First-principles data

harmonic transition-state theory on RPBE//rev-vdW-DF2 predicts that the reaction CF* → C* + F* on Ru(0001) precovered with 3.9 CN per nm² (lateral cell area: 1.02 nm²) has a log10 of the forward rate coefficient in s⁻¹ at 200 °C of -1.1, a log10 of the forward rate coefficient in s⁻¹ at 300 °C of 1.4, a log10 of the forward rate coefficient in s⁻¹ at 400 °C of 3.1 and a log10 kb (s⁻¹ per site, unit coverages) at 300 °C of 3.9.

harmonic transition-state theory on RPBE//rev-vdW-DF2 predicts that Rh(cyclo-CH₂CHCHCHCHCH)* → Rh* + cyclo-CH₂CHCHCHCHCH* on Rh(100) (remark: a bond is so stretched that an adsorbate may be little more than its pieces) has a log10 of the forward rate coefficient in s⁻¹ at 200 °C of 9.8, a log10 of the forward rate coefficient in s⁻¹ at 300 °C of 10.3 and a log10 of the forward rate coefficient in s⁻¹ at 400 °C of 10.7.

harmonic transition-state theory on RPBE//rev-vdW-DF2 predicts that the reaction HI* → H* + I* on Ir(111) precovered with 2.5 Me-amd per nm² (1.61 nm² cell, Me-amd: N,N'-dimethylacetamidinate) (remark: the saddle is mainly another motion than the bond's breaking) has a log10 of the forward rate coefficient in s⁻¹ at 200 °C of 10.6, a log10 of the forward rate coefficient in s⁻¹ at 300 °C of 11.0, a log10 of the forward rate coefficient in s⁻¹ at 400 °C of 11.3 and a log10 kb (s⁻¹ per site, unit coverages) at 300 °C of -0.1.

harmonic transition-state theory on optB88-vdW//rev-vdW-DF2 predicts that the reaction NiCp2* → Ni(Cp)* + (Cp)* on Ni/Si-terminated NiSi(111) precovered with 5.2 CH3 per nm² (lateral cell area: 1.54 nm²) (remark: the same calculation in rev-vdW-DF2 missed its lab check on clean surfaces' barriers; a lower path, on which other bonds change too, may exist; DFT didn't follow the whole path; the saddle is mainly another motion than the bond's breaking; may be too fast, as any rise to the separated fragments isn't counted) has a log10 of the forward rate coefficient in s⁻¹ at 200 °C of -5.4, a log10 of the forward rate coefficient in s⁻¹ at 300 °C of -2.2, a log10 of the forward rate coefficient in s⁻¹ at 400 °C of 0.1 and a log10(reaction probability per collision from the gas) at 300 °C, site blocking by the layer ignored of -17.0.